{"formula": "Cu2CdGeTe2Se2", "sg": "Fmm2", "xc": "r²SCAN+rVV10", "C11 [GPa]": 97.3, "C12 [GPa]": 31.9, "C13 [GPa]": 50.9, "C22 [GPa]": 101, "C23 [GPa]": 48.9, "C33 [GPa]": 74.9}
{"formula": "MgSn(SO4)3", "sg": "R3c", "xc": "r2SCAN", "minimum sulfur–oxygen bond distance d_min [Å]": 1.44, "minimum magnesium–oxygen bond distance d_min [Å]": 2.03, "minimum tin–oxygen bond distance d_min [Å]": 2.03}
{"formula": "Ag7In2Zn2", "sg": "No. 44", "xc": "r2SCAN", "ΔHf [eV per atom]": -0.01}
{"formula": "Cl6Cs2PuRb", "sg": "No. 14", "xc": "r²SCAN+U", "magnetic moment at the Pu site [μB]": 4.71}